[r2SCAN] tetragonal YbNi2B2C (ytterbium nickel borocarbide) [I4/mmm, tetragonal]: mean atoms-in-molecules (AIM) basin volume for Yb = 13.3 Å3, mean atoms-in-molecules (AIM) basin volume for Ni = 11.8 Å3, mean atoms-in-molecules (AIM) basin volume for B = 6.4 Å3, mean atoms-in-molecules (AIM) basin volume for C = 13.7 Å3
[r2SCAN+U] monoclinic Co2V2O7 (cobalt pyrovanadate) [P21/c, monoclinic]: CBM effective mass = 19.00 m₀